DFT results

When GaCuTeS (Cc) is calculated with r2SCAN (remark: signs depend on the cell's orientation), the second-harmonic coefficient (d32) is 81.3 pm/V, the second-harmonic coefficient (d31) is -74.5 pm/V, the second-harmonic coefficient (d13) is -39.1 pm/V, the second-harmonic coefficient (d12) is -20.8 pm/V, the second-harmonic coefficient (d11) is -16.3 pm/V and the second-harmonic coefficient (d33) is 5.96 pm/V. We ran HSE06 with spin–orbit coupling on CB electrons in In4IrSr (Pmma) and found that its Seebeck coefficient at 600 K (doping 1e+18 per cm³) is 3 μV/K, its Seebeck coefficient at 600 K (doping 1e+19 per cm³) is 3 μV/K, its Seebeck coefficient at 600 K (doping 1e+20 per cm³) is 4 μV/K and its Seebeck coefficient at 600 K (doping 1e+21 per cm³) is 5 μV/K. We ran r2SCAN+rVV10 on MgMnGa4Se8 (P-4) and found that its rms displacement at 298 K (Se, c) is 0.110 Å and its rms displacement at 298 K (Se, perpendicular to c) is 0.107 Å. We ran r2SCAN and r2SCAN+rVV10 on TaCu3Te4 (P-43m) and found that its electronic permittivity is 8.86, its ionic permittivity is 0.32, its refractive index is 2.98, its birefringence is 0.000, its reflectance below the gap is 0.247 and its electronic polarisability is 35.5 Å³ per formula unit.